Q: What does GW (G0W0 from HSE06) give for AgAuF₆ (Ia3̄, cubic) (start: HSE06)?
A: The calculated band gap is 2.0 eV.

Task: estimate the HSEsol result for NaCuZnS2 (P3m1).
Answer: calculated band gap 1.4 eV